[r²SCAN] orthorhombic Tb₃Cu₄Ge₄ [Immm]: bulk elastic modulus = 108 GPa
[a fit to the RPA's screening (on r2SCAN's bands)] chalcopyrite ZnSnAs2 [I-42d]: screening wavenumber = 1.18 Å⁻¹